Within HSE06, a palladium substitutional (Pd(Si)) in Si (charge +1, spin 1/2, about C3v symmetry, nucleus: Si with 3 Si at 2.34 Å and 1 Pd at 2.40 Å, with the most spin) (remark: the isotropic part lacks core polarization) is found to have an eigenvalue of A(²⁹Si) closest to zero of -64.0 MHz, a ²⁹Si A-tensor principal component of second-largest magnitude of -64.0 MHz and a silicon-29 hyperfine interaction along the principal axis of strongest coupling of -175 MHz.